At the HSE06 level, a Hf dopant on a Zr site adjacent to a C dopant on an O site (HfZr–CO) in monoclinic zirconium(IV) oxide (P21/c) (charge +3, spin 1/2, on the O site with 3 Zr at a mean 2.09 Å, about C1 symmetry, nucleus: Zr with 6 O at 2.06 to 2.21 Å and 1 C at 2.33 Å, 2.33 Å from the atom with the most spin) (remark: the isotropic part lacks core polarization) shows an axial hyperfine parameter b of ⁹¹Zr (defined by A∥ = a + 2b) of -12.0 MHz.
At the HSE06 level, a Sc dopant on a Hf site adjacent to a Ga dopant on a Hf site (ScHf–GaHf) in hafnium zirconate (HfZrO4) (Pc) (polar orthorhombic phase, Hf and Zr in alternate (001) planes, charge -1, spin 1/2, about C1 symmetry, nucleus: Zr with 7 O at 2.02 to 2.34 Å, 2.34 Å from the atom with the most spin) (remark: this charge is never the stable one; the isotropic part lacks core polarization) shows an axial hyperfine parameter b of ⁹¹Zr (defined by A∥ = a + 2b) of -0.34 MHz.
At the DD-PBE0 on HSE06 geometries level, a Zr dopant on a Hf site adjacent to a S dopant on an O site (ZrHf–SO) in m-hafnium(IV) oxide (charge -1, spin 1/2, on the O site with 3 Hf at a mean 2.08 Å, about C1 symmetry, nucleus: Zr with 6 O at 2.18 to 2.28 Å and 1 S at 2.40 Å, part of the defect and with the most spin) (remark: hardly checked against measurements for such a metal; the orbital term is left out, and may be large; the isotropic part lacks core polarization) shows an axial hyperfine parameter b of ⁹¹Zr (defined by A∥ = a + 2b) of 12.6 MHz.